formula; symmetry; method; remark; enthalpy of formation [eV/atom]
trigonal Sn2TiS3Se3; #156; r2SCAN+rVV10; doubtful: it includes the strain energy of another functional's geometry; -0.78
orthorhombic NbPF; #65; r2SCAN; doubtful: it includes the strain energy of another functional's geometry; -1.32